Compound	Space group	Functional	Remark	Result
Ca3 Mn1 Ni1 O6	R$\bar{3}$c, rhombohedral	DFT-PBEsol	not the ground state	formation energy per atom -2.35 eV per atom
Ga1 Ni4 Y4	C2/m, monoclinic	DFT-HSE06	-	calculated band gap 0.00 eV